Computed values

compound; symmetry; system; functional; remark; result
cubic NiAl; Pm-3m; aluminum self-interstitial; DFT (PBEsol); "the same calculation in r2SCAN missed its lab check on diffusion in compounds; its lowest form is Al on Ni's site plus Ni interstitial; a lower path may exist"; "migration energy barrier 0.36 eV; Q (formation plus migration), stoichiometric crystal at 300 °C 5.78 eV; migration energy referenced to the lowest-energy metastable state on the migration path 0.11 eV"
tetragonal Ti₂N; P4₂/mnm; tantalum diffusing by the vacancy mechanism, on Ti's site, paired with a vacancy of Ti; r2SCAN meta-GGA; "not checked against measurements; activation energies built on it missed their lab check"; "activation energy for migration in three dimensions 3.19 eV; peak energy of the highest impurity–vacancy exchange step, measured from the most strongly bound impurity–vacancy pair 3.19 eV"
isolated Al adatom on C15-structured Al₂Ca(111) with Ca termination; -; top atoms shifted to the lowest form found in the cut's own cell; r2SCAN meta-GGA; "this method missed its lab check on pure metals' adatoms; uses lower magnetic states in which it wasn't relaxed; this form of the face wouldn't be stable in equilibrium"; "migration energy barrier 0.70 eV; Ea of diffusion, formation energy included, stoichiometric crystal at 300 °C 1.59 eV"
diffusion of the Rh vacancy in bulk CsCl-type RhAl; -; -; r2SCAN meta-GGA; not checked against measurements; activation energy for migration 3.64 eV
diffusion of the Ti self-interstitial along the coincidence interface of C54 TiSi2(001) with bcc Ta(110); -; matched at 6:15 surface cells, rotated by 10.7°, Ta strained by 1.6% and 0.2%, with a the shortest axis and c the longest; DFT (PBEsol); "the same calculation in r2SCAN missed its lab check; an idealized interface"; "migration energy along [110] 2.36 eV; Ea for in-plane migration perpendicular to [110] 2.36 eV"
tetragonal MoSi₂; I4/mmm; germanium diffusing by the vacancy mechanism, on Si's site, paired with a vacancy of Si; PBEsol on r2SCAN geometries; "not checked against measurements; activation energies built on it missed their lab check"; "Em in the (001) plane 0.72 eV; upper bound on the barrier to 3D long-range migration, Em 1.39 eV; peak energy of the highest impurity–vacancy exchange step, measured from the most strongly bound impurity–vacancy pair 0.47 eV"
MnP-type NiSi; -; migration of the As_Si–V_Si pair, path: the lowest for long-range travel along one line; DFT (PBEsol); not checked against measurements; "migration energy barrier 1.61 eV; activation volume for migration (positive when the barrier increases with pressure) 5.1 Å³; dE_m/dε for in-plane biaxial strain, (001) plane (ε > 0 in tension) -79 meV/%; dE_m/dε (uniaxial stress ∥ [100], tensile ε > 0) -60 meV/%"
cubic BN; F-43m; interstitial magnesium (Mgᵢ) diffusion, path: the lowest for long-range travel, charge +2; DFT (PBEsol); not checked against measurements; "migration energy barrier 1.35 eV; activation volume for migration (positive when the barrier increases with pressure) 3.4 Å³; dE_m/dε for in-plane biaxial strain, (001) plane (ε > 0 in tension) -127 meV/%; min. dE_m/dε over orientations (uniaxial stress ∥ [110], tensile ε > 0) -196 meV/%; max. dE_m/dε over orientations (uniaxial stress ∥ [110], tensile ε > 0) 68 meV/%"
wurtzite ZnO; P63mc; Si migration by the interstitial mechanism, path: the lowest for long-range travel within one plane, charge +4; HSE06 hybrid DFT; not checked against measurements; migration energy barrier 2.43 eV
tetragonal TiAl₃; I4/mmm; copper diffusing by the vacancy mechanism, on Al's site, paired with a vacancy of Al; r2SCAN meta-GGA; "not checked against measurements; activation energies built on it missed their lab check"; "Em in the (001) plane 1.39 eV; upper bound on the barrier to 3D long-range migration, Em 1.95 eV; peak energy of the highest impurity–vacancy exchange step, measured from the most strongly bound impurity–vacancy pair 1.39 eV"
periclase (MgO); -; interstitial phosphorus (Pᵢ) diffusion, path: the lowest for long-range travel, charge -1; r2SCAN meta-GGA; not checked against measurements; "migration energy barrier 1.30 eV; activation volume for migration (positive when the barrier increases with pressure) 2.9 Å³; minimum ∂Em/∂ε_biax over orientations, (001) plane, tensile strain positive -149 meV/%; rate of change of the diffusion barrier with equibiaxial tensile strain in the (001) plane, highest value over orientations 12 meV/%; min. dE_m/dε over orientations (uniaxial stress ∥ [110], tensile ε > 0) -171 meV/%; max. dE_m/dε over orientations (uniaxial stress ∥ [110], tensile ε > 0) 30 meV/%"
homoepitaxial Ru adatom on hcp Ru(10-12); -; in a larger cell of 128 sites, ideal cut, lowest-energy termination; RPBE; "the same calculation in r2SCAN missed its lab check; uses lower magnetic states in which it wasn't relaxed"; "migration energy along [010] 0.90 eV; migration barrier across [010] 1.59 eV"